Computed values

HSE06 hybrid DFT run on 4H-silicon carbide, F at an interstitial site, in its lowest form at each charge (remark: not checked against measurements) finished: (+1/-1) charge transition level above the VBM at -1.5% hydrostatic volume change = 0.928 eV, (+1/-1) charge transition level above the VBM at +1.5% hydrostatic volume change = 0.954 eV, Fermi level above EV at which the stable charge state changes between +1 and -1, with -2% biaxial strain in the (001) plane = 1.034 eV, Fermi level above EV at which the stable charge state changes between +1 and -1, with +2% biaxial strain in the (001) plane = 0.681 eV, ε(+1/-1) − E_VBM for the lowest-energy orientation under [100] uniaxial stress at -1% strain = 0.909 eV, ε(+1/-1) − E_VBM for the lowest-energy orientation under [100] uniaxial stress at +1% strain = 0.873 eV
HSE06 hybrid DFT run on alpha-aluminium oxide, H-Mg pair (H_i–Mg_Al), in its lowest form at each charge (remark: the supercell may bias an open shell's anisotropy; not checked against measurements) finished: (+2/0) charge transition level above the VBM at -1.5% hydrostatic volume change = 0.374 eV, (+2/0) charge transition level above the VBM at +1.5% hydrostatic volume change = 0.464 eV, Fermi level above EV at which the stable charge state changes between +2 and 0, with -2% biaxial strain in the (001) plane = 0.269 eV, Fermi level above EV at which the stable charge state changes between +2 and 0, with +2% biaxial strain in the (001) plane = 0.364 eV, ε(+2/0) − E_VBM for the lowest-energy orientation under [100] uniaxial stress at -1% strain = 0.385 eV, ε(+2/0) − E_VBM for the lowest-energy orientation under [100] uniaxial stress at +1% strain = 0.397 eV
HSE06 hybrid DFT run on HfO2 (Pca21), vacancy of O next to a vacancy of O, in its lowest form at each charge (remark: its two charges lie on unlike sites or axes; not checked against measurements) finished: (-2/-4) charge transition level above the VBM at -1.5% hydrostatic volume change = 5.462 eV, (-2/-4) charge transition level above the VBM at +1.5% hydrostatic volume change = 5.342 eV, Fermi level above EV at which the stable charge state changes between -2 and -4, with -2% biaxial strain in the (001) plane = 5.436 eV, Fermi level above EV at which the stable charge state changes between -2 and -4, with +2% biaxial strain in the (001) plane = 5.325 eV, (-2/-4) charge transition level above the VBM at -1% strain under uniaxial stress along [100] = 5.386 eV, (-2/-4) charge transition level above the VBM at +1% strain under uniaxial stress along [100] = 5.413 eV
HSE06 hybrid DFT run on IGZO (P2/m), Zn-on-Ga antisite, with its cations ordered, in its lowest form at each charge (remark: the supercell may bias an open shell's anisotropy; not checked against measurements) finished: (0/-1) charge transition level above the VBM at -1.5% hydrostatic volume change = 0.621 eV, (0/-1) charge transition level above the VBM at +1.5% hydrostatic volume change = 0.679 eV, Fermi level above EV at which the stable charge state changes between 0 and -1, with -2% biaxial strain in the (001) plane = 0.727 eV, Fermi level above EV at which the stable charge state changes between 0 and -1, with +2% biaxial strain in the (001) plane = 0.554 eV, (0/-1) charge transition level above the VBM at -1% strain under uniaxial stress along [100] = 0.647 eV, (0/-1) charge transition level above the VBM at +1% strain under uniaxial stress along [100] = 0.656 eV
HSE06 hybrid DFT run on diamond cubic silicon (Fd-3m), C-Al pair (C_i–Al_Si), in its lowest form at each charge finished: (0/-1) charge transition level above the VBM at -1.5% hydrostatic volume change = 0.785 eV, (0/-1) charge transition level above the VBM at +1.5% hydrostatic volume change = 0.777 eV, ε(0/-1) − E_VBM at -2% (001) biaxial strain, lowest-energy orientation = 0.626 eV, ε(0/-1) − E_VBM at +2% (001) biaxial strain, lowest-energy orientation = 0.573 eV, ε(0/-1) − E_VBM for the lowest-energy orientation under [110] uniaxial stress at -1% strain = 0.713 eV, ε(0/-1) − E_VBM for the lowest-energy orientation under [110] uniaxial stress at +1% strain = 0.696 eV